First-principles data

monoclinic Na3MnAgBi2 (C2) was studied in r2SCAN+rVV10, where its maximum altermagnetic spin splitting equals 0.23 eV, its average AM spin splitting equals 0.051 eV and its energy of the lowest non-altermagnetic order relative to the lowest altermagnetic order equals 2.8 meV per magnetic atom.
tetragonal Ca2LaF7 (I4/mmm) was studied in DFT-HSE06, where its formation energy equals -4.1 eV/atom.
tetragonal TlSrF3 (P4/nmm) was studied in DFT-HSE06, where its calculated E_g^dir equals 4.91 eV.
triclinic NaGaTeO5 (P-1) was studied in DFT-r2SCAN, where its formation energy equals -1.6 eV/atom.